Simulation summary

CuPt-ordered In2PAs, As_P^{0} defect, 28-site supercell, all Δμ = 0 relative to the elemental phases by r²SCAN+rVV10 (remark: doubtful: it includes the strain energy of another functional's geometry) => formation energy -0.06 eV
TiSnS4 (space group P3m1), O_i^{0} defect, 24-site supercell, all Δμ = 0 relative to the elemental phases by PBE+D3(BJ) => formation energy -1.12 eV
HfCl4 (space group P-1), neutral Hf vacancy, 30-atom cell, Cl-rich by PBE+D3(BJ) => formation energy 0.72 eV
C15 Laves phase BaPd2 (space group Fd-3m), neutral Pd vacancy, 24-atom cell, Ba-rich by LDA (remark: doubtful: it includes the strain energy of another functional's geometry) => formation energy 0.84 eV
Ti4Nb3Al9 (space group P4/mmm), V_Nb^{0} defect (site 2 of 2), 32-site supercell, all Δμ = 0 relative to the elemental phases by LAK (remark: doubtful: it includes the strain energy of another functional's geometry) => formation energy 1.94 eV
ScZrCu2 (space group P4/mmm), neutral Sc-on-Cu antisite, 32-atom cell, from the pure elements by PBEsol => formation energy 1.36 eV
Sn2SSe (space group R-3m), neutral Sn vacancy, 28-atom cell, from the pure elements by LDA (remark: doubtful: it includes the strain energy of another functional's geometry) => formation energy 1.04 eV
HfTa2NbC4 (space group Cmmm), Ta_Nb^{0} defect, 32-site supercell, all Δμ = 0 relative to the elemental phases by r²SCAN+rVV10 (remark: doubtful: it includes the strain energy of another functional's geometry) => formation energy -0.31 eV
Ga3P2Sb (space group I-4m2), V_P^{0} defect, 30-site supercell, all Δμ = 0 relative to the elemental phases by PBEsol => formation energy 3.01 eV
TiSi2O6 (space group C222), V_O^{0} defect (next to 2 Si), 36-site supercell, all Δμ = 0 relative to the elemental phases by PBE (remark: doubtful: it includes the strain energy of another functional's geometry) => formation energy 5.08 eV
Cu2TlTe2 (space group I4/mmm), Cu_Tl^{0} defect, 25-site supercell, all Δμ = 0 relative to the elemental phases by LDA (remark: doubtful: it includes the strain energy of another functional's geometry) => formation energy 1.56 eV
zinc-blende GaAs (space group F-43m), neutral Li interstitial, 32-atom cell, Ga-rich by PBEsol (remark: doubtful) => formation energy 0.25 eV
Ga2AlAsSb2 (space group P3m1), V_Sb^{0} defect (next to 3 Al and 1 Ga), 24-site supercell, all Δμ = 0 relative to the elemental phases by r²SCAN => formation energy 3.46 eV
beta-Si3N4, V_Si^{0} defect, supercell of 28 atoms, under silicon-rich conditions by PET-OMat-S (machine-learned potential) => formation energy 11.24 eV
SrZn2P2 (space group P-3m1), Zn_i^{0} defect, 30-site supercell, all Δμ = 0 relative to the elemental phases by PBEsol => formation energy 2.06 eV
CuNi2O4 (space group Fd-3m), V_Ni^{0} defect, 28-site supercell, all Δμ = 0 relative to the elemental phases by PBEsol (remark: doubtful) => formation energy 2.99 eV
HfMoSe3Te (space group P3m1), Te_Hf^{0} defect, 24-site supercell, all Δμ = 0 relative to the elemental phases by MACE-MPA-0 (machine-learned potential) (remark: doubtful: it includes the strain energy of another functional's geometry) => formation energy 3.85 eV
cubic LuH2, H_i^{0} defect, supercell of 24 atoms, under hydrogen-rich conditions by r²SCAN+rVV10 (remark: doubtful: it includes the strain energy of another functional's geometry) => formation energy -0.30 eV
Pb3S2Se (space group Immm), neutral S vacancy, 30-atom cell, from the pure elements by PBEsol (remark: doubtful) => formation energy 1.85 eV
CoNiSi4 (space group R-3m), Co_Si^{0} defect (4-fold site), 24-site supercell, all Δμ = 0 relative to the elemental phases by LDA (remark: doubtful: it includes the strain energy of another functional's geometry) => formation energy 1.35 eV
CdZn3S4 (space group P3m1), V_Zn^{0} defect (site 1 of 3), 32-site supercell, all Δμ = 0 relative to the elemental phases by PET-OMat-S+D3(BJ) (machine-learned potential) => formation energy 3.81 eV
Ca3Ag3PAs2 (space group P3), V_As^{0} defect (next to 3 Ag and 6 Ca), 27-site supercell, all Δμ = 0 relative to the elemental phases by PET-OMat-S (machine-learned potential) => formation energy 3.01 eV
MgInAlO4 (space group Imma), V_Mg^{0} defect, 28-site supercell, all Δμ = 0 relative to the elemental phases by PBE+D3(BJ) (remark: doubtful: it includes the strain energy of another functional's geometry) => formation energy 8.38 eV
dhcp Cu, V_Cu^{0} defect (site 1 of 2), 36-site supercell, all Δμ = 0 relative to the elemental phases by rSCAN (remark: doubtful: it includes the strain energy of another functional's geometry) => formation energy 1.06 eV